First-principles data

Ag3Pd, film, in (100) orientation,, about 10 Å thick by GGA-PBE => lattice constant a 4.121 Å, lattice constant b 8.057 Å, mean distance to the nearest neighbour 2.841 Å, height between the outermost atoms 8.253 Å
ordered TiS1.5Se0.5 in P3m1, trigonal by PBE+D3(BJ) => lattice constant a 3.343 Å, lattice constant c 11.77 Å
ordered Sn0.5Ge0.5 in R-3m, rhombohedral, phosphorus-on-germanium substitution (P_Ge), 7.14% P by GGA-PBEsol => lattice constant a 4.324 Å, lattice constant c 21.20 Å, mean distance from the doped site to its 4 nearest neighbours 2.569 Å, change in volume per atom 0.114 %
FeNiAs4 in R-3m, Co substituting for Fe, 1 in 4 by GGA-PBEsol => lattice constant a 4.076 Å, lattice constant c 19.57 Å, mean distance from the doped site to its 8 nearest neighbours 2.471 Å, change in volume per atom 0.205 %